Within MVS, ScCuBe2Te4 (space group Aem2, orthorhombic) (remark: doubtful) is found to have an orientationally averaged effective hole mass (harmonic average) of 1.073 m_0.
MgNa2H4 (space group I4/mmm, tetragonal) was studied in DFT-HSE06 (remark: doubtful), where its orientationally averaged effective hole mass (harmonic average) equals 0.957 m_0, its c11 equals 62.26 GPa, its isotropic Poisson ratio (VRH) equals 0.195, its polycrystalline transverse sound velocity equals 4.138 km s⁻¹ and its ΘD (elastic) equals 588.5 K.
LiAgC2 (space group P-6m2) was studied in DFT-PBEsol, where its orientationally averaged effective hole mass (harmonic average) equals 1.287 m_0, its Voigt–Reuss–Hill shear modulus equals 20.06 GPa, its isotropic Young's modulus in the Voigt–Reuss–Hill (VRH) scheme equals 52.39 GPa, its c11 equals 34.11 GPa and its c12 equals 21.05 GPa.
Ga2BeTe4 (space group I-4, tetragonal) (+2% biaxial strain in the (001) plane) was studied in PBEsol+D3(BJ) (remark: doubtful: the result may have an error that comes from the set-up or the analysis), where its orientationally averaged effective hole mass (harmonic average) equals 0.270 m_0.
CdTiO3 (cadmium metatitanate) (space group I4/mcm, tetragonal) was studied in GLLB-SC (remark: doubtful), where its orientationally averaged effective hole mass (harmonic average) equals 2.197 m_0.
Within rVV10, C16H28CuN2O2 (space group C2/c, monoclinic) (-2.25% biaxial strain in the (100) plane, other dimensions held) (remark: doubtful) is found to have an orientationally averaged effective hole mass (harmonic average) of 5.204 m_0.
InCd2LiSe4 (space group I-42m, tetragonal) (-3% biaxial strain in the (001) plane) was studied in DFT-PBEsol, where its orientationally averaged effective hole mass (harmonic average) equals 0.277 m_0, its strain energy equals 6.143 meV atom⁻¹ and its mean in-plane stress σ∥ (positive = tensile) equals -1.224 GPa.
Within r2SCAN+rVV10, Ga4Al2SbPAs4 (space group Cm, monoclinic) is found to have an orientationally averaged effective hole mass (harmonic average) of 0.186 m_0.
V3SrO8 (space group P2_1/m, monoclinic) was studied in DFT-r2SCAN (remark: doubtful), where its orientationally averaged effective hole mass (harmonic average) equals 1.956 m_0.
GaAlBP3 (space group Imm2) was studied in BLYP, where its orientationally averaged effective hole mass (harmonic average) equals 0.298 m_0.
C11H8BrN3O (space group P-1, triclinic) was studied in r2SCAN+rVV10 (remark: doubtful), where its orientationally averaged effective hole mass (harmonic average) equals 2.970 m_0.
ZnHg2CdTe4 (space group P-4m2, tetragonal) was studied in MGGAC, where its orientationally averaged effective hole mass (harmonic average) equals 0.226 m_0.
Pb2HFBr2 (space group P-4m2) was studied in MVS, where its orientationally averaged effective hole mass (harmonic average) equals 0.615 m_0.
Within DFT-PBEsol, ordered Ge0.4Si0.6 (space group Imma, orthorhombic) (remark: doubtful: the gap is so narrow that the bands may be inverted) is found to have an orientationally averaged effective hole mass (harmonic average) of 0.157 m_0.
C21H12OSe2 (space group P2/c, monoclinic) was studied in BEEF-vdW, where its orientationally averaged effective hole mass (harmonic average) equals 2.160 m_0.
Within rVV10, HfTeSe4 (space group P2/m, monoclinic) is found to have an orientationally averaged effective hole mass (harmonic average) of 0.242 m_0.